## Ge2 Si5 Sn7 (Imm2), point defect Bi_Sn (site 6 of 7), 1 in 14
SevenNet-l3i5 (machine-learned potential) results
substitutional energy: 0.54 eV

## (001) As2 Cd1 surface (P41212), 20.6 Å film
TASK results
EA: 2.85 eV

## P2 Rh2 Sr1 (I4/mmm), point defect S_P, 1 in 10
r²SCAN results
unit-cell parameter a: 3.941 angstrom
c lattice constant: 12.11 angstrom
average nearest-neighbor distance at the 4-coordinate dopant site: 2.878 angstrom
per-atom volume change ΔV/V0: 1.998 %

## In1 Pd1 Ti2 (P4/mmm), neutral point defect V_Pd, 32-atom cell, from the pure elements
PBEsol results
defect formation energy: 2.66 eV

## Cr4 Se8 Sr1 (R-3m), point defect Ta_Cr (site 1 of 2), 1 in 8
r²SCAN results
electronic density of states near the Fermi level (within about 0.4 eV): 0.273 states/eV per atom
spin polarization P close to the Fermi level: 69.26 %
total spin magnetic moment of the cell: 19.48 μ_B
highest spin magnetic moment among all atomic sites: 3.031 μ_B

## Mn2CoSb (F-43m), (110) surface, 6.3 Å film
HSE03 results
remark: doubtful
work function φ: 4.10 eV

## WTi3O8 (Immm), (010) surface, 9.8 Å film
HSE06 results
electronic density of states near the Fermi level (within about 0.2 eV): 0.089 states/eV per atom
spin polarization P close to the Fermi level: 78.27 %
highest spin magnetic moment among all atomic sites: 0.569 μ_B

## (010) Cl4 Cs1 Cu2 Tl1 surface (I222), 11.9 Å film
r²SCAN results
specific surface energy: 0.09 J/m2